| Formula | Symmetry | Theory | Remark | Result |
|---|---|---|---|---|
| Nb-Sn-Bi compound Nb12Sn3Bi | Pmmm | r2SCAN meta-GGA | - | average interband ε₂ between 800 and 2500 nm 44 |
| Ta-Fe-Zn compound Ta4Fe5Zn | P4/mmm | r2SCAN meta-GGA | - | heat of formation 0.0 eV atom⁻¹ |
| scandium hafnium zirconium nitride Sc3Hf2ZrN6 | C2/m | r2SCAN meta-GGA | - | heat of formation -2.1 eV atom⁻¹ |
| C9H14N3O10S3Tb | P-1 | HSE06 hybrid DFT | 4f levels left out | calculated minimum direct energy gap 4.50 eV |